Computed values

Crystal & Case & Theory & Calculated band gap E$_{g}$ [eV] \\
\hline
GeSc$_{2}$Se$_{4}$ & two-dimensional (2D) nanosheet, +1.5% equibiaxial in-plane strain & r2SCAN+rVV10 & 0.20 \\